Computed values

surface reaction Mo(NH)F2(ads) + H(ads) → Mo(NH)F(ads) + HF(ads) on Mo/N-terminated β-Mo2N(001) by RPBE//rev-vdW-DF2 (remark: this method puts whole depositions too far uphill) → surface reaction energy ΔE, each adsorbate in its own cell 1.35 eV
alpha-quartz silica, Cd substitutional on Si, charge state -2 by r2SCAN → ⟨q_Bader⟩ over 4 O atoms at 2.1 Å from the defect centre -1.50 e, ⟨q_Bader⟩ over 4 Si atoms at 3.2 Å from the defect centre 3.20 e, QTAIM charge of a single O atom 3.4 Å away from the defect centre -1.62 e, ⟨q_Bader⟩ over 4 O atoms at 3.5 Å from the defect centre -1.62 e, QTAIM charge of a single O atom 3.6 Å away from the defect centre -1.62 e, QTAIM charge of a single O atom 4.0 Å away from the defect centre -1.61 e
amorphous In-Zn mixed oxide with a molar In-to-Zn ratio of 1:2, Zn atom (neighbours O at 1.91, 1.93 and 2.05 Å; nearest metal Zn at 2.93 Å; 1.86 Å from the defect) at an O vacancy (charge +1; the missing O was bonded to 1 In and 2 Zn; nearest metals Zn at 1.9 Å, Zn at 1.9 Å, In at 2.1 Å, Zn at 3.3 Å and Zn at 3.4 Å) by HSE06 on r2SCAN geometries (remark: not checked against measurements; a learned potential made the glass; the isotropic part lacks core polarization; this form is never the stable one in HSE06) → ⁶⁷Zn isotropic hyperfine parameter A_iso 113 MHz, principal value of A(⁶⁷Zn) with the smallest magnitude 103 MHz, ⁶⁷Zn hyperfine tensor eigenvalue of second-largest magnitude 108 MHz, principal ⁶⁷Zn hyperfine coupling constant of largest magnitude 127 MHz
V2N [P-31m], neutral N vacancy, the lowest of the inequivalent N sites, removed N referred to the pure element by PBEsol on rescaled r2SCAN geometries (remark: not checked against measurements) → energy of formation 3.77 eV
amorphous InGaZnO4 (cooled at 270 K/ps), O atom (bonded to 2 In, 1 Ga and 1 Zn; 2.81 Å from the defect) at an O vacancy (charge +2; the missing O was bonded to 1 In, 1 Ga and 1 Zn; nearest metals Zn at 2.0 Å, In at 2.3 Å, Ga at 2.5 Å, Zn at 3.1 Å and In at 3.3 Å) by HSE06 on r2SCAN geometries (remark: such values missed their lab check; a learned potential made the glass) → nuclear quadrupole coupling constant C_Q of ¹⁷O -2.93 MHz
step in which adsorbed CH2CH and adsorbed O react to give adsorbed CH2C and adsorbed OH on Ni(111) by harmonic transition-state theory on r2SCAN+rVV10//rev-vdW-DF2 (remark: the same calculation in rev-vdW-DF2 missed its lab check on barriers) → log10 of the site-normalized forward rate constant in s⁻¹ at unit coverages, 200 °C 2.9, log10 of the site-normalized forward rate constant in s⁻¹ at unit coverages, 300 °C 4.8, log10 of the site-normalized forward rate constant in s⁻¹ at unit coverages, 400 °C 6.1, log10 k_b (s⁻¹ per site, unit coverages) at 300 °C 2.6
an adlayer of atomic I on Al-terminated NiAl(100), 1.0 nm² cell by harmonic free energies on RPBE//rev-vdW-DF2 (remark: not checked against measurements; rough, and ignores reactions) → equilibrium coverage at 200 °C and 10 Pa I2 7.0 per nm², equilibrium coverage at 300 °C and 10 Pa I2 7.0 per nm², equilibrium coverage at 400 °C and 10 Pa I2 7.0 per nm²
the gas-phase reaction Ta(CF3)F4 → Ta(CF3)F3 + F by a collision-limit estimate on CCSD(T)//PBE0-D3(BJ) (remark: not checked against measurements) → log10 of the upper-bound first-order rate constant (s⁻¹) in the high-pressure limit at 200 °C -46.4, log10 of the upper-bound first-order rate constant (s⁻¹) in the high-pressure limit at 300 °C -35.2, log10 of the upper-bound first-order rate constant (s⁻¹) in the high-pressure limit at 400 °C -27.4